First-principles data

VN (P-6m2, hexagonal), La diffusion by exchange with a vacancy, substituting for V, as a complex with a vacant V site
functional: DFT (r2SCAN)
remark: a structure wasn't relaxed in its final electronic state
Bader charge of La in the lowest-energy configuration: 1.52 e
m_La, lowest-energy state: 0.03 Bohr magnetons
relaxation volume Ω_rel of the lowest-energy state: 13.8 Å³
nearest lanthanum-nitrogen separation in the lowest-energy state: 2.20 angstrom
nearest lanthanum-vanadium separation in the lowest-energy state: 2.85 angstrom

ZrSi2 (Cmcm), La migration by the vacancy mechanism, on Si's site, paired with a vacancy of Si, axes c < a < b
functional: DFT (r2SCAN)
q_Bader(La) at the transition state: 1.02 e
m_La at the TS: 0 Bohr magnetons
defect relaxation volume in the saddle-point configuration: 15.8 Å³
d_min(La-Zr) at the TS: 2.87 angstrom
d_min(La-Si) at the TS: 2.88 angstrom